DFT results

tetragonal La3Y4 in No. 139
functional: r2SCAN
d ln M/d ln V: 1.21
B: 31.5 GPa

Zr2Cu2Ga in P4/mbm
functional: r2SCAN
bulk elastic modulus: 130 GPa

ZrCoIn in P-62m
functional: r2SCAN
main component V_zz of the EFG tensor at Zr: 3.06 ×10²¹ V/m²
EFG asymmetry parameter η at the Zr site: 0.59
size of the Zr NMR quadrupolar coupling C_Q: 13.0 MHz
highest-frequency Zr NQR line: 3.69 MHz
main component V_zz of the EFG tensor at In: 6.58 ×10²¹ V/m²
EFG asymmetry parameter η at the In site: 0.27

Ra3Nb2VO9 in P-3m1
functional: r2SCAN + SOC
local orbital moment on V for spin quantisation along the c axis: -0.030 μ_B
m_orb(V) for M ∥ a: -0.029 μ_B

tetragonal AgCuIn2S4 in No. 121
functional: r2SCAN
dE_g/dP: 37.8 meV/GPa
theoretical bandgap volume deformation potential α_V: -2.53 eV
theoretical V(∂E_g^dir/∂V): -2.53 eV
B: 67.0 GPa

orthorhombic ferrous selenate in No. 31
functional: r2SCAN+U
dE_g/dP: -20.6 meV/GPa
theoretical bandgap volume deformation potential α_V: 1.59 eV
theoretical V(∂E_g^dir/∂V): 1.59 eV
d ln M/d ln V: 0.03
B: 77.1 GPa

tetragonal Zr3RuCu2 in No. 123
functional: r2SCAN
Cu local moment: 0.07 μ_B

tetragonal Zr2MoRu in No. 123
functional: r2SCAN
(ρλ)_max (worst transport axis): 8.93 ×10⁻¹⁶ Ω m²

orthorhombic ordered NiSb0.5As0.5 in No. 57
functional: r2SCAN
spectral reflectance R(λ) at 450 nm: 37 %
spectral reflectance R(λ) at 550 nm: 58 %
spectral reflectance R(λ) at 633 nm: 65 %
spectral reflectance R(λ) at 650 nm: 67 %

YPd12B4 in Im-3
functional: r2SCAN
⟨q_Bader⟩(Y): 1.79 e
⟨q_Bader⟩(Pd): -0.22 e
⟨q_Bader⟩(B): 0.21 e

tetragonal EuCoSiN in No. 129
functional: r2SCAN
plasma frequency ω_p: 1.84 eV
√⟨v_F²⟩: 1.62 ×10⁵ m/s
resistivity–mean free path product (ρλ): 27.2 ×10⁻¹⁶ Ω m²
minimum plasma energy ħω_p: 1.22 eV
ω_p,max: 2.08 eV
ρλ product along the best axis: 20.6 ×10⁻¹⁶ Ω m²

LaSi in Cmcm
functional: r2SCAN
first-neighbor distance r(Si–Si): 2.50 Å
nearest-neighbour La–Si distance: 3.16 Å

orthorhombic SbP5O14 in No. 62
functional: r2SCAN
energy separation between the two highest valence bands: 0.00 eV

triclinic SrAs2S4 in No. 1
functional: r2SCAN+rVV10
cell volume per atom: 25 A^3/atom

monoclinic CuGaTeS in No. 9
functional: r2SCAN
bulk elastic modulus: 67 GPa

HgFeBr4 in P-42c
functional: r2SCAN+U+rVV10
net magnetic moment μ: 0.0 μ_B/atom